DFT results

Calculations on the etch step (*O)SiCl3 + HCl(g) + H2O(g) → *OH + H2O(g) + SiCl4(g) (HCl breaking the last Si-O back bond, with H2O as the proton's relay; once the site has reacted with 1 HCl) on (0001)-oriented α-quartz (SiO2) with 9.7 × 10¹⁴ geminal surface hydroxyls per cm² (A_cell = 1.44 nm²) with transition-state theory on rev-vdW-DF2//r2SCAN+rVV10 (remark: r2SCAN+rVV10 missed its lab check on barriers; a higher saddle may lie on the way; a proton is already shared or passed in the adsorbed state) yield a log10 of the rate constant in s⁻¹ for passage from the adsorbed state through the TS at 250 °C of 2.4 and a log10 of the rate constant in s⁻¹ for passage from the adsorbed state through the TS at 600 °C of 7.2. Calculations on the etch step (*Ge)2(*GeBr)GeBr + H2O(g) + H2O(g) → (*Ge)2(*GeBr)Ge(OH) + HBr(g) + H2O(g) (H2O replacing Br, with a second H2O as the proton's relay) on Ge(100)-(2×1), with one Br on each dimer atom (1.28 nm² cell) with transition-state theory on HSE06-D3(BJ)//r2SCAN+rVV10 (remark: r2SCAN+rVV10 missed its lab check on barriers; the products lie above the transition state; the saddle may be that of another motion) yield a log10 of the rate constant in s⁻¹ for passage from the adsorbed state through the TS at 25 °C of -7.1, a log10 of the rate constant in s⁻¹ for passage from the adsorbed state through the TS at 250 °C of 0.7 and a log10 of the rate constant in s⁻¹ for passage from the adsorbed state through the TS at 600 °C of 4.7. With transition-state theory on HSE06-D3(BJ)//r2SCAN+rVV10, we obtain for the reaction Si-H* + MgCp2 → Si-C5H5* + MgH(C5H5) (ligand's swap with surface hydrogen) on H:Si(100)-2×1 with both atoms of every dimer singly terminated (A_cell = 1.18 nm²) (remark: not checked against measurements) a lg(k/s⁻¹) for passage over the barrier from the adsorbed state at 100 °C of -7.4, a lg(k/s⁻¹) for passage over the barrier from the adsorbed state at 200 °C of -3.1, a lg(k/s⁻¹) for passage over the barrier from the adsorbed state at 300 °C of -0.3 and a lg(k/s⁻¹) for passage over the barrier from the adsorbed state at 400 °C of 1.6. With transition-state theory on rev-vdW-DF2//r2SCAN+rVV10, we obtain for the etch step (*N)2SnF2 + HF(g) + H2O(g) → (*N)SnF3···*NH + H2O(g) (HF adding across the Sn-N back bond, with H2O as the proton's relay; once the site has reacted with 1 HF; Sn in place of the reacting Si atom; the site also has a dative bond to *NH2) on NH2/NH-terminated β-Si3N4(0001) (6.0 NH2/nm², 6.0 NH/nm²) (A_cell = 1.50 nm²) (remark: r2SCAN+rVV10 missed its lab check on barriers; a proton is already shared or passed in the adsorbed state) a log10 of the rate constant in s⁻¹ for passage from the adsorbed state through the TS at 25 °C of 0.2, a log10 of the rate constant in s⁻¹ for passage from the adsorbed state through the TS at 250 °C of 5.0 and a log10 of the rate constant in s⁻¹ for passage from the adsorbed state through the TS at 600 °C of 7.5.